DFT results

Formula & System & Method & Remark & Result \\
\hline
dissociation of adsorbed SiHCl$_3$ into adsorbed SiHCl$_2$ and adsorbed Cl on Ni-terminated δ-Ni$_2$Si(100), axes ordered b < a < c, at a PF$_3$ precoverage of 2.9 nm⁻² & A = 1.05 nm² & optB88-vdW//rev-vdW-DF2 & the same calculation in rev-vdW-DF2 missed its lab check on clean surfaces' barriers; the layer rearranges into a higher form than its reference, and a lower one may exist & reverse activation barrier from the separately adsorbed products 1.03 eV; energy of the transition state relative to the gas-phase reactant -0.86 eV; energy of the transition state less that on the clean surface, both relative to the gas 0.37 eV \\
the reaction Si2H6* → 2 SiH3* on Co/Si-terminated CoSi(100) precovered with 1.9 (Cp) per nm² & 1.56 nm² cell & RPBE//rev-vdW-DF2 & - & reverse activation barrier from the separately adsorbed products 0.94 eV; energy of the transition state relative to the gas-phase reactant -0.53 eV \\
the reaction CH3OH* + F* → CH3O* + HF* on Ir(211) precovered with 12.8 F per nm² & 1.09 nm² cell & optB88-vdW//rev-vdW-DF2 & the same calculation in rev-vdW-DF2 missed its lab check on clean surfaces' barriers; the layer rearranges into a higher form than its reference, and a lower one may exist; an adsorbed state may be short-lived; the top lies below the separated reactants or products & reverse activation barrier from the separately adsorbed products -0.11 eV \\
Al(CH$_3$)$_3$_ads → Al(CH$_3$)$_2$_ads + CH$_3$_ads on the Al/Sc-terminated (111) face of Al$_3$Sc (areal density of preadsorbed Sc = 10.3 nm⁻²) & A = 1.16 nm² & optB88-vdW//rev-vdW-DF2 & the same calculation in rev-vdW-DF2 missed its lab check on clean surfaces' barriers; the barrier may be too high, as the path starts above the reactants' lowest state & reverse activation barrier from the separately adsorbed products 0.67 eV \\
the reaction HCOOH* → HCO* + OH* on Mo(321) precovered with 7.2 Cl per nm² & 1.11 nm² cell & RPBE//rev-vdW-DF2 & - & reverse activation barrier from the separately adsorbed products 2.02 eV; energy of the transition state less that on the clean surface, both relative to the gas 1.30 eV \\
surface reaction Al(CH$_3$)$_2$Cl_ad → Al(CH$_3$)$_2$_ad + Cl_ad on Al-terminated Al$_3$Ta(110) in the presence of 8.6 coadsorbed C per nm² & A = 1.4 nm² & RPBE//rev-vdW-DF2 & the surface itself rearranges; the layer rearranges into a higher form than its reference, and a lower one may exist; the layer rearranges into a lower form than its reference; the layer has a lower arrangement that the search missed; may include a further rebuilding of the surface; further bonds break past the saddle & reverse activation barrier from the separately adsorbed products 0.96 eV \\
reaction H2* + O* → OH* + H* on Si-terminated Mo3Si(110) precovered with 14.8 O per nm² & A = 1.35 nm² & rev-vdW-DF2 & this method missed its lab check on clean surfaces' barriers; the surface itself rearranges; the layer rearranges into a higher form than its reference, and a lower one may exist; the layer has a lower arrangement that the search missed & reverse activation barrier from the separately adsorbed products 2.66 eV \\
Si$_3$H$_8$* splitting into SiH$_3$SiH$_2$* and SiH$_3$* on the (111) facet of C54-TiSi$_2$, Si-terminated, with 4.4 CH$_3$CH(CH$_3$)O per nm² preadsorbed & A = 1.36 nm² & r2SCAN+rVV10//rev-vdW-DF2 & the same calculation in rev-vdW-DF2 missed its lab check on clean surfaces' barriers; the surface itself rearranges; the layer rearranges into a higher form than its reference, and a lower one may exist; an adsorbed state may be short-lived; the layer has a lower arrangement that the search missed; the saddle has no imaginary mode on a rigid slab; counts from the reactant's rearranged layer; the top may be too high, as its layer is in a higher form than the reactant's; the search may have missed a lower arrangement of the layer & reverse activation barrier from the separately adsorbed products 1.01 eV \\
CC(O)O* → CO$_2$* + C* on O-precovered Ru(10$\bar{1}$5) (14.8 O/nm²) & A = 1.35 nm² & RPBE//rev-vdW-DF2 & the surface itself rearranges; the layer rearranges into a higher form than its reference, and a lower one may exist; the search may have missed a lower arrangement of the layer & reverse activation barrier from the separately adsorbed products 2.15 eV \\
O$_3$(ads) → O$_2$(ads) + O(ads) on Rh(211) with 1.7 nm⁻² of preadsorbed hexafluoroacetylacetonate & 1.78 nm² cell, hfac: hexafluoroacetylacetonate & rev-vdW-DF2 & this method missed its lab check on clean surfaces' barriers; the layer has a lower arrangement that the search missed; the search may have missed a lower arrangement of the layer & reverse activation barrier from the separately adsorbed products 2.64 eV; energy of the transition state relative to the gas-phase reactant -3.01 eV \\
the reaction SiH3CH3* → CH3* + SiH3* on Si-terminated CoSi2(111) precovered with 5.4 Co per nm² & 1.12 nm² cell & RPBE//rev-vdW-DF2 & the program warned about an electronic state; only an estimate, as no saddle converged & reverse activation barrier from the separately adsorbed products 1.16 eV \\
CH$_3$C(O)CHC(CH$_2$)O* scission to CH$_3$C(O)CHCCH$_2$* + O* on Si-terminated IrSi (011) (axis convention b < a < c) precovered by 15.3 Si nm⁻² & A = 1.57 nm² & optB88-vdW//rev-vdW-DF2 & the same calculation in rev-vdW-DF2 missed its lab check on clean surfaces' barriers; the surface itself rearranges; the barrier may be too high, as the path starts above the reactants' lowest state; the layer is metastable & reverse activation barrier from the separately adsorbed products 2.23 eV \\
reaction RuCl4* + Si* → RuCl3* + SiCl* on Ru/Si-terminated CsCl-type RuSi(110) precovered with 14.4 Si per nm² & A = 0.97 nm² & RPBE//rev-vdW-DF2 & the surface itself rearranges; the layer rearranges into a higher form than its reference, and a lower one may exist; an adsorbed state may be short-lived; only an estimate, as no saddle converged & reverse activation barrier from the separately adsorbed products 4.14 eV \\
formation of SiHI$_2$* and H* from SiH$_2$I$_2$* on the Ni/Si-terminated NiSi(111) slab with PF$_3$ preadsorbed at a surface density of 2.6 nm⁻² & A = 1.16 nm² & RPBE//rev-vdW-DF2 & an adsorbed state may be short-lived; the barrier may be too high, as the path starts above the reactants' lowest state; the layer rearranges into a higher form than its reference, and a lower one may exist & reverse activation barrier from the separately adsorbed products 1.87 eV \\
Si$_2$H$_6$* → SiH$_3$SiH$_2$* + H* on tetragonal WSi$_2$(112), Si-terminated, 4.8 CH$_3$ nm⁻² precoverage & A = 1.24 nm² & r2SCAN+rVV10//rev-vdW-DF2 & the same calculation in rev-vdW-DF2 missed its lab check on clean surfaces' barriers; the layer rearranges into a higher form than its reference, and a lower one may exist & reverse activation barrier from the separately adsorbed products 0.67 eV \\
the reaction H2* → 2 H* on Al/Co-terminated CoAl(110) precovered with 7.7 CH3 per nm² & 0.91 nm² cell & RPBE//rev-vdW-DF2 & - & reverse activation barrier from the separately adsorbed products 2.09 eV; energy of the transition state relative to the gas-phase reactant 1.48 eV \\
SiH$_3$SiHSiH$_3$–H bond-breaking step Si$_3$H$_8$* → SiH$_3$SiHSiH$_3$* + H* on Si-terminated TaSi$_2$(10$\bar{1}$2) with 7.9 CH$_3$ nm⁻² preadsorbed & A = 1.53 nm² & optB88-vdW//rev-vdW-DF2 & the same calculation in rev-vdW-DF2 missed its lab check on clean surfaces' barriers; the surface itself rearranges; the layer rearranges into a higher form than its reference, and a lower one may exist; an adsorbed state may be short-lived; the layer has a lower arrangement that the search missed; the saddle has no imaginary mode on a rigid slab; counts from the reactant's rearranged layer; the top may be too high, as its layer is in a higher form than the reactant's; the saddle is mainly another motion than the bond's breaking; further bonds break past the saddle & reverse activation barrier from the separately adsorbed products 2.06 eV \\
SiHI$_2$–H bond-breaking step SiH$_2$I$_2$* → SiHI$_2$* + H* on Si-terminated NbSi$_2$(10$\bar{1}$2) with 3.9 N(CH$_3$)$_2$ nm⁻² preadsorbed & A = 1.53 nm² & optB88-vdW//rev-vdW-DF2 & the same calculation in rev-vdW-DF2 missed its lab check on clean surfaces' barriers; the surface itself rearranges; a bond is so stretched that an adsorbate may be little more than its pieces; the layer rearranges into a higher form than its reference, and a lower one may exist; an adsorbed state may be short-lived; only an estimate, as no saddle converged & reverse activation barrier from the separately adsorbed products 1.18 eV \\
reaction SiCH3* + H* → CH4* + Si* on Si-terminated tetragonal MoSi2(112) precovered with 14.5 O per nm² & A = 1.24 nm² & optB88-vdW//rev-vdW-DF2 & the same calculation in rev-vdW-DF2 missed its lab check on clean surfaces' barriers; the surface itself rearranges; the layer rearranges into a higher form than its reference, and a lower one may exist; the layer has a lower arrangement that the search missed; may include a further rebuilding of the surface & reverse activation barrier from the separately adsorbed products 1.87 eV \\
the reaction Al(CH3)3* → Al(CH3)2* + CH3* on Al/Ni-terminated NiAl(110) precovered with 3.0 (EtCp) per nm² & 1.64 nm² cell & rev-vdW-DF2 & this method missed its lab check on clean surfaces' barriers; the saddle has no imaginary mode on a rigid slab; the layer rearranges into a higher form than its reference, and a lower one may exist & reverse activation barrier from the separately adsorbed products 0.26 eV \\